DFT results

With optB88-vdW on rev-vdW-DF2 geometries, we obtain for an ordered monolayer of the alkyne C20H38 (R-C≡CH → RCC* + ½ H2, R = octadecyl) on bare Pt(111) substrate (4.28 × 10¹⁴ molecules/cm², 2 per cell) (remark: this kind of calculation missed its lab check; such changes were mostly too negative; noisy by about 0.05 eV; includes a rearrangement of the surface) a ΔWF upon coating of -2.11 eV. Calculations on Mn-doped In₂O₃ (Ia-3, 9.5×10²⁰ cm⁻³, 3.12% of In sites substituted) (neutral dopants periodically arranged on sites of symmetry 2 with 6-fold oxygen coordination, undoped lattice constants from r2SCAN, SOC omitted) with r2SCAN (remark: not checked against measurements; another form is close in energy, and other methods may prefer it) yield a VBM shift upon doping, with host-core alignment of 0.013 eV, a VBM spectral weight of 85 %, a VBM weight on Mn of 1.6 %, an E_v(minority spin) − E_v(majority spin) of 0.027 eV, a shift of the conduction band minimum on doping, referenced to the host atomic cores of 0.077 eV and a spectral weight P_Km(k) of the conduction band edge state of 98 %.